## methylated a-SiO₂ slab modeling SiOCH, bearing 2.8 Si-CH₃ groups and 1.4 OH groups per nm², reaction [C2H3O2]* + Ru(EtCp)(NC4H4) → EtCp* + [C2H3O2]Ru(NC4H4) (Ru(EtCp)(NC4H4) = (ethylcyclopentadienyl)(pyrrolyl)ruthenium) at a full inhibitor layer of acetic acid (bound by AcOH + OH* → C2H3O2* + H2O; 0.7 per nm²), in-plane cell area 1.45 nm², pressure of the gas 10 Pa
transition-state theory on rev-vdW-DF2//r2SCAN+rVV10 results
remark: not checked against measurements; a higher saddle may lie on the way; from a constrained structure, not a true saddle; one patch of a glass that a learned potential made; the by-product is still bonded; the constraint may raise the top; the slab may have a lower form; with estimated vibrations
lg(r_net / s⁻¹) per site, competing pathways excluded, T = 150 °C: -40.4
lg(r_net / s⁻¹) per site, competing pathways excluded, T = 250 °C: -33.1
lg(r_net / s⁻¹) per site, competing pathways excluded, T = 350 °C: -28.1

## amorphous Si₃N₄, surface groups: 4.3 NH₂/nm² + 4.3 NH/nm², reaction [C4H10N]H* + Ru(EtCp)2 → [C4H10N]Ru(EtCp)* + EtCpH (Ru(EtCp)2 = bis(ethylcyclopentadienyl)ruthenium) at a full inhibitor layer of butylamine (bound by BuNH2 → C4H11N*; 1.7 per nm²), in-plane cell area 1.16 nm², pressure of the gas 10 Pa
transition-state theory on r2SCAN+rVV10 results
remark: not checked against measurements; a spectator ligand has slipped on or left its metal; an unconfirmed saddle; its edge-sharing tetrahedra may be unusually reactive; one patch of a glass that a learned potential made; other bonds change too; the slab has a lower form; with estimated vibrations
lg(r_net / s⁻¹) per site, competing pathways excluded, T = 150 °C: -29.5
lg(r_net / s⁻¹) per site, competing pathways excluded, T = 250 °C: -24.2
lg(r_net / s⁻¹) per site, competing pathways excluded, T = 350 °C: -20.5

## pristine Ru(0001), reaction HfI4 → HfI3* + I* at a full inhibitor layer of acetylacetone (enol) (bound by Hacac → C5H7O2* + ½ H2; 2.5 per nm²), less one molecule per cell,, in-plane cell area 1.57 nm², pressure of the gas 10 Pa
transition-state theory on r2SCAN+rVV10 results
remark: not checked against measurements; from a constrained structure, not a true saddle; the inhibitors move aside, over an unknown barrier; with estimated vibrations
lg(r_net / s⁻¹) per site, competing pathways excluded, T = 150 °C: 4.0
lg(r_net / s⁻¹) per site, competing pathways excluded, T = 250 °C: 3.9
lg(r_net / s⁻¹) per site, competing pathways excluded, T = 350 °C: 3.9

## bare W(110), reaction Hf(NMe2)4 → C8H23HfN4* + H* (by C-H scission; Hf(NMe2)4 = tetrakis(dimethylamido)hafnium) at a full inhibitor layer of p-toluidine (bound by toluidine → C7H8N* + ½ H2; 2.0 per nm²), 1.48 nm² cell, gas at 10 Pa
transition-state theory on r2SCAN+rVV10 results
remark: not checked against measurements; an unconfirmed saddle; assumes that the H is carried off; the inhibitors move aside, over an unknown barrier; with estimated vibrations
lg(r_net / s⁻¹) per site, competing pathways excluded, T = 150 °C: -15.1
lg(r_net / s⁻¹) per site, competing pathways excluded, T = 250 °C: -13.5
lg(r_net / s⁻¹) per site, competing pathways excluded, T = 350 °C: -12.4

## pristine Mo(110), reaction Ru(tmm)(CO)3 → Ru(tmm)(CO)2* + CO* (Ru(tmm)(CO)3 = tricarbonyl(trimethylenemethane)ruthenium) at a full inhibitor layer of acetic acid (bound by AcOH → C2H3O* + O* + ½ H2; 3.9 per nm²), in-plane cell area 1.54 nm², pressure of the gas 10 Pa
transition-state theory on r2SCAN+rVV10 results
remark: not checked against measurements; from a constrained structure, not a true saddle; the product can fall back, so it assumes a further step that takes 1 s; with estimated vibrations
lg(r_net / s⁻¹) per site, competing pathways excluded, T = 150 °C: -7.4
lg(r_net / s⁻¹) per site, competing pathways excluded, T = 250 °C: -7.8
lg(r_net / s⁻¹) per site, competing pathways excluded, T = 350 °C: -9.0

## pristine Cu(111), reaction RuO4 → RuO3* + O* at a full inhibitor layer of methanesulfonic acid (bound by MeSO3H → CH3SO3* + ½ H2; 5.4 per nm²), less one molecule per cell,, in-plane cell area 1.48 nm², pressure of the gas 10 Pa
transition-state theory on r2SCAN+rVV10 results
remark: not checked against measurements; the inhibitors move aside, over an unknown barrier; the product can fall back, so it assumes a further step that takes 1 s; the reference layer relaxed to a lower form; with estimated vibrations
lg(r_net / s⁻¹) per site, competing pathways excluded, T = 150 °C: -7.1
lg(r_net / s⁻¹) per site, competing pathways excluded, T = 250 °C: -5.6
lg(r_net / s⁻¹) per site, competing pathways excluded, T = 350 °C: -4.6

## a-Al₂O₃ with an OH site density of 7.2 sites/nm², reaction C5H7O2* + H* → Hacac at a full inhibitor layer of acetylacetone (enol) (bound by Hacac + OH* → C5H7O2* + H2O; 3.6 per nm²), cell footprint 1.11 nm²
transition-state theory on optB88-vdW//r2SCAN+rVV10 results
remark: r2SCAN+rVV10 missed its lab check on layers' densities and losses; one patch of a glass that a learned potential made; the loss may only thin the layer; the slab has a lower form
lg(r_net / s⁻¹) per site, competing pathways excluded, T = 150 °C: 0.4
lg(r_net / s⁻¹) per site, competing pathways excluded, T = 250 °C: 2.8
lg(r_net / s⁻¹) per site, competing pathways excluded, T = 350 °C: 4.5
lg(r_net / s⁻¹) per site, competing pathways excluded, T = 450 °C: 5.7

## a-HfO₂ with an OH site density of 6.7 sites/nm², reaction O-[C4H12NSi]* + Hf(NMe2)4 → O-Hf(NMe2)3* + [C4H12NSi]NMe2 (Hf(NMe2)4 = tetrakis(dimethylamido)hafnium) at a full inhibitor layer of bis(dimethylamino)dimethylsilane (bound by SiMe2(NMe2)2 + H* → SiC4H12N* + C2H7N; 1.7 per nm²), less one molecule per cell,, in-plane cell area 1.19 nm², pressure of the gas 10 Pa
transition-state theory on r2SCAN+rVV10 results
remark: not checked against measurements; from a constrained structure, not a true saddle; one patch of a glass that a learned potential made; other bonds change too; the separated products may be too high; with estimated vibrations
lg(r_net / s⁻¹) per site, competing pathways excluded, T = 150 °C: -7.4
lg(r_net / s⁻¹) per site, competing pathways excluded, T = 250 °C: -6.6
lg(r_net / s⁻¹) per site, competing pathways excluded, T = 350 °C: -6.8